Simulation summary

ErNi4In (F-43m, No. 216), lattice parameters set to ErNi4Au values / DFT (PBEsol) / mean distance to the nearest neighbour: 2.551 Å / mean distance from the In site to its 16 nearest neighbours: 2.869 Å